Simulation summary

Task: estimate the transition-state theory on rev-vdW-DF2//r²SCAN+rVV10 (no better than guessing on published processes) result for the initial uptake of MoCl5 with no inhibitor on bare Mo(110) versus α-cristobalite SiO2(101) with 4.9 Si-H per nm² (precursor at 10 Pa) (remark: this method missed its lab check on sticking probabilities; first steps on ideal surfaces, not a film's selectivity; the limits are for a further step that takes 1 s or no time; this approach missed its lab check on selectivity; uptake on Mo(110) may be too high).
Answer: lower limit of log10 of the uptake rate on Mo(110) over that on H-terminated cristobalite (250 °C) 10, lower limit of log10 of the uptake rate on Mo(110) over that on H-terminated cristobalite (400 °C) 8.8, lower limit of log10 of the uptake rate on Mo(110) over that on H-terminated cristobalite (550 °C) 8, upper limit of log10 of the uptake rate on Mo(110) over that on H-terminated cristobalite (250 °C) 14.5, upper limit of log10 of the uptake rate on Mo(110) over that on H-terminated cristobalite (400 °C) 12.3 and upper limit of log10 of the uptake rate on Mo(110) over that on H-terminated cristobalite (550 °C) 10.9